Compound  Space group  Method  Total magnetic moment per atom [μB/atom]
ZrPt₃  R3̄m, no. 166  r²SCAN+rVV10  0.00
W12O32N  Amm2  r²SCAN  0.00
LiCa₂In  Fm3̄m, no. 225  r²SCAN  0.00
Li₄CuZnSi₂  I4̄2d, no. 122  r²SCAN  0.00
YRhPdSb  P4/nmm, no. 129  r²SCAN  0.13
In2AsP  Cmmm  r²SCAN+rVV10  0.00
CuPtO₂  I4̄m2, no. 119  r²SCAN+U  0.00
LaNb₇O₁₉  P1, no. 1  HSE  0.00